Simulation summary

Within PBEsol, Hf3TaC4 in #221 is found to have a resistivity ρ at 300 K of 13.6 μΩ-cm.

Within r2SCAN, CaAg2Si2 in #139 is found to have a resistivity ρ at 300 K of 8.9 μΩ-cm.

Within r2SCAN, Lu2RuZn in #225 is found to have a resistivity ρ at 300 K of 15.9 μΩ-cm.

CsCl-type LuPd was studied in r2SCAN, where its resistivity ρ at 300 K equals 8.0 μΩ-cm.

RbRu2P2 in #139 was studied in r2SCAN, where its resistivity ρ at 300 K equals 22.7 μΩ-cm.

LaYSi2H2 in #38 was studied in r2SCAN, where its resistivity ρ at 300 K equals 24.1 μΩ-cm.

Within PBEsol, LiSr2Pd2 in #71 is found to have a resistivity ρ at 300 K of 11.0 μΩ-cm.

Within PBEsol, Cu3Au-type PaIr3 is found to have a resistivity ρ at 300 K of 5.9 μΩ-cm.

Li2CuAs in #194 was studied in r2SCAN, where its resistivity ρ at 300 K equals 38.3 μΩ-cm.

Within PBEsol, CsPd3HgS2 in #166 is found to have a resistivity ρ at 300 K of 9.3 μΩ-cm.

Within r2SCAN, ScPtCd in I4mm is found to have a resistivity ρ at 300 K of 32.4 μΩ-cm.

Within r2SCAN, HfTiRu2 in #225 is found to have a resistivity ρ at 300 K of 7.9 μΩ-cm.

Sc3InO in Pm-3m was studied in r2SCAN, where its resistivity ρ at 300 K equals 33.2 μΩ-cm.

Ti3NH4 in #166 was studied in r2SCAN, where its resistivity ρ at 300 K equals 17.6 μΩ-cm.

Within r2SCAN, LiYTl2 in #225 is found to have a resistivity ρ at 300 K of 21.2 μΩ-cm.

Lu2IrH2 in I4/mmm was studied in r2SCAN, where its resistivity ρ at 300 K equals 10.8 μΩ-cm.

Within r2SCAN, CaNi2B2N in #139 is found to have a resistivity ρ at 300 K of 26.3 μΩ-cm.

Within r2SCAN, Sc2RuSi in #225 is found to have a resistivity ρ at 300 K of 32.8 μΩ-cm.

Within PBEsol, Pt2CdZn in P4/mmm is found to have a resistivity ρ at 300 K of 4.7 μΩ-cm.

Within r2SCAN, Ti2TaC3 in Immm is found to have a resistivity ρ at 300 K of 15.0 μΩ-cm.

rock-salt LaSe in Fm-3m was studied in r2SCAN, where its resistivity ρ at 300 K equals 22.1 μΩ-cm. When LaSe (Fm-3m) is measured, the resistivity is 50 μΩ cm (NaCl type).

Within PBEsol, Hf2InC MAX phase in P63/mmc is found to have a resistivity ρ at 300 K of 12.2 μΩ-cm. Experimentally, it has a resistivity of 19 μΩ cm (300 K).

Within r2SCAN, Na3BaCaN in #156 is found to have a resistivity ρ at 300 K of 10.0 μΩ-cm.

Ti3GeN2 in #160 was studied in r2SCAN, where its resistivity ρ at 300 K equals 48.1 μΩ-cm.

AuZn5 in #189 was studied in PBEsol, where its resistivity ρ at 300 K equals 6.4 μΩ-cm.

Within PBEsol, ScRh2In in Fm-3m is found to have a resistivity ρ at 300 K of 9.0 μΩ-cm.

Within r2SCAN, Th3Ge2 in #127 is found to have a resistivity ρ at 300 K of 63.1 μΩ-cm.

Within r2SCAN, WGe2 in #139 is found to have a resistivity ρ at 300 K of 27.8 μΩ-cm.

Within r2SCAN, PtTl in #191 is found to have a resistivity ρ at 300 K of 16.9 μΩ-cm.

Ti2SiC MAX phase was studied in r2SCAN, where its resistivity ρ at 300 K equals 17.6 μΩ-cm.

Nb3GaC2 in #160 was studied in PBEsol, where its resistivity ρ at 300 K equals 49.4 μΩ-cm.

NaAg2Sb in Cmcm was studied in PBEsol, where its resistivity ρ at 300 K equals 33.6 μΩ-cm.